r2SCAN+rVV10 gives C19H14FN3O3 (#2) an electrons per atom (filled shells, N 2p) of 2.9, a band centre from the valence band top (filled shells, N 2p) of -4.96 eV, an electrons per atom (filled shells, F 2p) of 5.3 and a band centre from the valence band top (filled shells, F 2p) of -5.71 eV.